DFT results

Compound & Symmetry & System & Theory & Remark & Result \\
\hline
C7H3F2N & P21/m & 3 GPa & DFT-LDA & doubtful & orientationally averaged effective hole mass (harmonic average) 2.395 m0 \\
Ba2MgCdAs4 & I-4m2 & - & WC & doubtful: it includes the strain energy of another functional's geometry & E_form -0.82 eV per atom \\
sulfur & C2/m & - & r2SCAN+D3(BJ) & - & shortest S nearest-neighbour distance 1.872 Å; distance from S to its farthest first-shell neighbor 1.876 Å \\
Ti3SiB & Cmcm & 4 GPa & HSEsol & - & near-Fermi-level density of states (DOS, window half-width ≈ 0.2 eV) 0.455 states/eV per atom \\